Calculated properties

(010) YF3, top Y atom (originally bonded to 8 F) carrying 1 CH3 (the surface has 1 F fewer), surface unit cell of 1.66 nm² by r2SCAN+rVV10 -> Bader charge of the Y atom 2.37 e, Q_Bader(ligands, total) -0.67 e, outward movement of the Y atom 0.00 angstrom, d_min(Y–surface) 2.24 angstrom, number of unbroken bonds between the Y atom and the surface 7